Formula; Space group; System; Method; Remark; Result; observed
elementary step Al(CH3)2(ads) + CuCl(ads) → Al(CH3)2Cl(ads) + Cu(ads) on η2-CuAl(001) (Al/Cu termination, axes b < c < a); -; -; rev-vdW-DF2; -; "length of the breaking Cu-Cl bond in the transition state 2.57 Å; Al···Cl distance in the TS geometry (bond making) 3.17 Å; magnitude of the TS imaginary frequency with the slab atoms held fixed 32 cm⁻¹; net Bader charge of the adsorbate at the transition state -0.48 e; zero-point energy contribution to the forward activation barrier -0.01 eV"; -
sinoite (Si2N2O); -; N–H defect pair (N_O–H_i), lowest-energy configuration for each charge state; DD-r2SCAN; not checked against measurements; "P_min (q = 0), lowest principal value of the elastic dipole tensor Pij (P > 0 for expansion) -1.7 eV; middle principal value of the elastic dipole tensor Pij at q = 0 (positive = expands the crystal) 0.6 eV; highest principal component of the elastic dipole tensor, P_max (charge state 0, positive for expansion of the host) 3.9 eV"; -
amorphous In-Ga-Zn-O (In:Ga:Zn = 1:1:2); -; metal with a share of the trapped electrons at an O vacancy (charge 0); r2SCAN ΔSCF; "not checked against measurements; a learned potential made the glass; some sites may ionize in a larger cell; some sites include a lasting rearrangement of the glass"; "mean shift in Zn 2p core-electron binding energy (ΔCEBE) across 10 sites where the atom is zinc, measured from that element's average in the defect-free film -0.13 eV; lowest shift in Zn 2p core-electron binding energy (ΔCEBE) among 10 zinc sites, measured from the zinc mean in the defect-free film -0.53 eV; XPS binding-energy shift of Zn 2p from the zinc average in the defect-free film (highest value among 10 sites where the probed atom is Zn) 0.28 eV; dispersion (1 s.d.) of zinc 2p core-level shifts among the 10 such sites occupied by zinc 0.27 eV"; -
wurtzite CdS; -; Er substitutional on Cd, μi = μi(pure element) for every species; HSE06 hybrid DFT; "the guest's 4f shell is frozen; not checked against measurements"; "formation energy (EF = Eg/2) -3.31 eV; most stable charge state with the Fermi level at midgap 1 e; defect formation energy at the valence band maximum (q = +1) -4.42 eV"; -
amorphous GeSe; -; one N2 molecule, at one cell's lowest site, centred 3.33 Å from the nearest atom of the undisturbed glass, closest contact N to Ge 3.27 Å, at rest; r2SCAN+rVV10; a learned potential made the glass; "atoms-in-molecules (AIM) net molecular charge -0.06 e; intramolecular bond length 1.113 Å; max. atomic displ. (host atoms) 0.18 Å; strain energy E_strain of the host glass 0.02 eV"; -
SiC; F-43m, No. 216; isobaric, 8 GPa hydrostatic pressure; RPBE; -; lattice parameter a 4.346 Å; SiC (β, cubic, F-43m) at ambient pressure: a = 4.36 Å (300 K)
ZrHfO4; Pc, No. 7; Sr–Ti defect pair (Sr_Hf–Ti_Hf), polar orthorhombic phase, Hf and Zr in alternate (001) planes, charge -1, spin 1/2, about C1 symmetry, nucleus: Ti with 6 O at 1.77 to 2.22 Å, part of the defect, 3.87 Å from the atom with the most spin; PBEsol on HSE06 geometries; "not checked against measurements; this charge is never the stable one"; nuclear quadrupole coupling constant CQ of ⁴⁷Ti -36.6 MHz; -
ZnMgO2; Pmc2_1, No. 26; Ta substitutional on Zn, ordered alloy, chemical potentials referenced to the elemental phases; HSE06 hybrid DFT; "a lower state may be missing; a hybrid suits this metal reservoir poorly; not checked against measurements"; "formation energy (EF = Eg/2) -3.09 eV; most stable charge state with the Fermi level at midgap 3 e; defect formation energy at the valence band maximum (q = +3) -8.89 eV; defect formation energy at the valence band maximum (q = +2) -5.78 eV"; -
Au; Fm-3m; free-standing 2.05 nm diameter [110] nanowire, 55 atoms per repeat, 300 K, current along the wire, by projection on atomic spheres; r2SCAN meta-GGA; -; proportion of the total ballistic conductance G_bal on atoms with reduced coordination 43.0 %; -
one Nb adatom at the triangular-microfaceted B step of the Ti(0001) surface; -; -; transition-state theory on PBEsol; "the same calculation in r2SCAN+rVV10 missed its lab check on barriers; the adatom is metastable, as it's lower once it enters or rearranges the surface"; "step-down hop rate per path at 25 °C 5.1e-11 s⁻¹; step-down hop rate per path at 100 °C 1.7e-06 s⁻¹; step-down hop rate per path at 250 °C 0.24 s⁻¹; step-down hop rate per path at 400 °C 170 s⁻¹"; -
TaC; Fm-3m, No. 225; freestanding NW (wire axis ∥ [111], D = 0.61 nm), modeled as a periodic Ta10C10 cell of 20 atoms; RPBE on rescaled r2SCAN geometries; not checked against measurements; "per-atom excess energy E_exc vs. bulk (0 K) 1.488 eV atom⁻¹; excess energy per unit nominal surface area at 0 K 3.20 J m⁻²"; -
reaction CoCp2* → Co(cyclo[CCHCHCHCH])(Cp)* + H* on Co/Si-terminated CoSi(100) precovered with 14.1 Si per nm²; -; in-plane cell area 1.56 nm²; optB88-vdW//rev-vdW-DF2; the same calculation in rev-vdW-DF2 missed its lab check on clean surfaces' barriers; "ETS − EIS, with the adsorbed reactant as initial state 0.59 eV; Ea,app (from the gas-phase reactant) -0.69 eV; TS energy shift, covered minus clean surface, gas-referenced 0.48 eV"; -
fluorite CeO2; -; Li substitutional on Ce, dopant-favourable growth limit, (Δμ_Li, Δμ_Ce) = (-2.42, -8.97) eV with respect to the elements; r2SCAN with HSE06 band edges; not checked against measurements; "defect formation energy at the valence band maximum (q = +1) 3.45 eV; defect formation energy at the valence band maximum (q = 0) 4.30 eV; defect formation energy at the valence band maximum (q = -1) 5.84 eV; defect formation energy at the valence band maximum (q = -2) 7.86 eV; defect formation energy at the valence band maximum (q = -3) 8.86 eV; formation energy (EF = Eg/2) 3.42 eV"; -
4H-SiC:Ti (P63mc, [Ti] = 3.0×10²¹ cm⁻³, 6.25% of C sites); -; periodically repeated neutral dopants, k site coordinated by 4 Si, r2SCAN lattice constants of the pristine host, site symmetry m, no SOC; HSE06 on r2SCAN geometries; "not checked against measurements; the structure may be peculiar to so small a cell"; "computed mean energy of the second-lowest Ti d level in the gap (above the valence band edge) 1.82 eV; computed bottom of the second-lowest Ti d level in the gap (above the valence band edge) 1.65 eV; computed top of the second-lowest Ti d level in the gap (above the valence band edge) 2.07 eV; filling of the second-lowest Ti d level in the gap 100 %; share on Ti of the second-lowest Ti d level in the gap 49 %"; -
N_3≡B configuration, B substituting for the dangling-bond Si, near the interface of Si3N4 on the polar Al0.25Ga0.75N faces; -; interface 2, Al0.25Ga0.75N (000-1) (N face)/amorphous Si3N4, d = 1.0 Å into the Si3N4; r2SCAN meta-GGA; "one site in one model; shallow levels aren't counted"; lowest-energy charge state over the entire Al0.25Ga0.75N bandgap 0.00 e; -
Al vacancy near the interface of pseudomorphic Al0.5Ga0.5N on GaN(0001); -; 3.5 Å into the Al0.5Ga0.5N from interface 2, the N face, (000-1), of GaN against Al0.5Ga0.5N, at a site bonded to 4 N, Fermi level at the VBM of GaN, against fcc Al; r2SCAN meta-GGA; "one site in one model; the defect moves or rebonds away from this site; not converged with the cell's size; not checked against measurements"; "formation energy for a defect charge of +4 10.12 eV; formation energy for a defect charge of +3 9.51 eV"; -